Simulation summary

Task: estimate the PBE+D3(BJ) result for hexagonal ordered InSe0.25S0.75 (P-6m2).
Answer: relative energy E_rel (reference: P3m1 ordering) 0.064 meV atom⁻¹

Q: What does PBE give for WSSe (P-6m2) (P-6m2 order with 5% unlike pairs) (remark: doubtful: it includes the strain energy of another functional's geometry)?
A: The relative energy E_rel (reference: P3m1 ordering) is 0.428 meV atom⁻¹.

Q: What does PBE give for HfZrTaO6 (P-3m1) (P-3m1 order with 33% unlike pairs)?
A: The relative energy E_rel (reference: P3m1 ordering) is -1.062 meV atom⁻¹.

Task: estimate the PBE+D3(BJ) result for hexagonal ordered WS0.5Se1.5 (P-6m2) (P-6m2 order with 20% unlike pairs).
Answer: relative energy E_rel (reference: P3m1 ordering) 0.989 meV atom⁻¹

Q: What does PET-MAD-S 1.6 (machine-learned potential) give for monoclinic ordered Ga0.625Al0.375N (Cm) (Cm order with 58% unlike pairs)?
A: The relative energy E_rel (reference: P3m1 ordering) is -1.678 meV atom⁻¹.

Q: What does MACE-MPA-0+D3(BJ) (machine-learned potential) give for hexagonal ordered WS1.5Se0.5 (P-6m2) (P-6m2 order with 15% unlike pairs)?
A: The relative energy E_rel (reference: P3m1 ordering) is 1.906 meV atom⁻¹.

Q: What does WC give for CrTiNbN3 (P-3m1) (P-3m1 order with 33% unlike pairs) (remark: doubtful: it includes the strain energy of another functional's geometry)?
A: The relative energy E_rel (reference: P3m1 ordering) is -1.059 meV atom⁻¹.

Task: estimate the LDA result for Au3In4Sn2 (P-3m1) (P-3m1 order with 33% unlike pairs) (remark: doubtful: it includes the strain energy of another functional's geometry).
Answer: relative energy E_rel (reference: P3m1 ordering) 0.874 meV atom⁻¹